DFT results

## PtSSe, two-dimensional crystal, fixed SnSSe cell
LDA results
computed smallest direct gap: 1.399 eV

## cotunnite-type SrH2 [Pnma], -2.4% biaxial strain in the (001) plane
PBE results
computed smallest direct gap: 3.784 eV